Simulation summary

Within HSE06, Ta5Co (P4/mmm) is found to have a D(E) averaged from about 0.4 eV below to about 0.4 eV above EF of 0.751 states/eV per atom.
Within LDA, NiCu2 (I4/mmm) is found to have a D(E) averaged from about 0.2 eV below to about 0.2 eV above EF of 0.637 states/eV per atom and a ⟨vF⟩ of 4.598 10⁵ m/s.
Within PBEsol, KN3 (P4/mmm) is found to have a CBM effective mass of 0.69 m0.
Y4MnFeZn2C2 (I4/mmm) was studied in HSEsol (remark: doubtful), where its frequency of the highest optical mode at Γ in the computed cell equals 683.3 1/cm.